Calculated properties

With r2SCAN+U, we obtain for AlV(BO₃)₂ in R-3 (remark: the magnetic order is undecided) a net magnetization of 0.20 μB per atom.
With HSE06, we obtain for BaY4Ge3Si2O17 in P21/m a net magnetization of 0.00 μB per atom.
Calculations on Ca₆SnS₈ in Fm-3m with HSE06 yield a net magnetization of 0.00 μB per atom.
With r2SCAN+rVV10, we obtain for Y₂SeI₂ in P-3m1 a net magnetization of 0.00 μB per atom.
With r2SCAN+rVV10, we obtain for Bi₃Sb in Im-3m a net magnetization of 0.00 μB per atom.
Calculations on Ni₃PdIn₄ in P-6m2 with r2SCAN+rVV10 yield a net magnetization of 0.00 μB per atom.
With HSE06, we obtain for SiSe2 in Ibam a net magnetization of 0.00 μB per atom.
With r2SCAN+rVV10, we obtain for half-Heusler NbIrGe a net magnetization of 0.00 μB per atom.
Calculations on CaNi₂F₆ in P-31m with r2SCAN+U (remark: the magnetic order is undecided) yield a net magnetization of 0.44 μB per atom.
With r²SCAN, we obtain for scandium sesquisulfide in P6₃/m a net magnetization of 0.00 μB per atom.
Calculations on Ca3SiO in Pnma with r²SCAN yield a net magnetization of 0.00 μB per atom.
With GGA-PBEsol, we obtain for Ni3ZnInGa in P-6m2 a net magnetization of 0.00 μB per atom.